Computed values

According to rev-vdW-DF2, RuH(PF3)* dissociation to RuH* + PF3* over the Ru/Si-terminated CsCl-type RuSi(110) slab has a Ru-P distance in the transition state (breaking bond) of 2.37 Å, a magnitude of the transition state's imaginary frequency (rigid slab) of 38 cm-1, a net Bader charge on the adsorbate in the transition state of -0.71 e and a zero-point correction to the forward barrier of -0.02 eV.
At the rev-vdW-DF2 level, the surface reaction Ru(PF3)(ads) → Ru(ads) + PF3(ads) on Ru(0001) (P precoverage 5.9 nm⁻²) (lateral cell area: 1.02 nm²) (remark: the surface itself rearranges; the barrier may be too low, as DFT didn't follow the whole path) shows a Ru-P distance in the transition state (breaking bond) of 3.57 Å, a magnitude of the transition state's imaginary frequency (rigid slab) of 35 cm-1, a net Bader charge on the adsorbate in the transition state of 0.12 e and a zero-point correction to the forward barrier of -0.04 eV.
According to rev-vdW-DF2, the dissociation of adsorbed Ru(PF3)3 into adsorbed Ru(PF3)2 and PF3 on the Al-terminated RuAl(100) surface (remark: the barrier may be too low, as DFT didn't follow the whole path) has a Ru-P distance in the transition state (breaking bond) of 3.42 Å, a magnitude of the transition state's imaginary frequency (rigid slab) of 39 cm-1, a net Bader charge on the adsorbate in the transition state of -2.36 e and a zero-point correction to the forward barrier of -0.06 eV.